r2SCAN+rVV10 gives an isolated TiO2(101) slab of 6 cation layers cleaved from bulk anatase (I41/amd) (2×1 in-plane supercell, unpassivated) (remark: not checked against measurements; these methods wrongly put other TiO2 phases below rutile) a relative energy E_rel (bulk P42/mnm rutile = 0) of 168.4 meV per cation and a relative energy of the corresponding bulk phase (bulk rutile, P42/mnm, taken as zero) of -4.3 meV per cation.